Calculated properties

Formula & Symmetry & Method & Formation energy [eV per atom] \\
\hline
K3N3W & C2/m & r²SCAN & -0.51 \\
Ag2CdNiO4 & P2/c & r2SCAN+U & -0.71 \\